Q: What does rev-vdW-DF2 give for the CH<sub>3</sub>C(CH)N adsorbate on Ni(111)?
A: The shortest bond from adsorbate C to surface Ni is 1.90 Å, the shortest bond from adsorbate N to surface Ni is 1.83 Å, the longest C-H bond length within the adsorbate is 1.11 Å, the longest C-C bond length within the adsorbate is 1.50 Å and the C-N bond length within the adsorbate is 1.37 Å.